DFT results

Task: estimate the optB86b-vdW on r²SCAN geometries result for the point defect Ni_{W} in tungsten disilicide (I4/mmm) (remark: not checked against measurements; may not be converged with the cell's size).
Answer: heat of solution of nickel (references: bulk Ni and bulk W) 1.66 eV

Q: What does r²SCAN+rVV10 give for MoO2Cl2 adsorbed on amorphous Ta2O5 with 4.7 OH per nm² (1.27 nm² cell) (remark: includes a surface proton's move; one patch of a glass that a learned potential made; the slab has a lower form)?
A: The shortest adsorbate–surface Mo–O distance (Mo of the adsorbate, O of the surface) is 1.90 angstrom, the shortest adsorbate–surface O–H distance (O of the adsorbate, H of the surface) is 1.56 angstrom, the shortest adsorbate–surface Cl–H distance (Cl of the adsorbate, H of the surface) is 1.97 angstrom, the maximum Mo-Cl bond elongation upon adsorption is 9 % and the Bader net charge of the adsorbate is -0.27 e.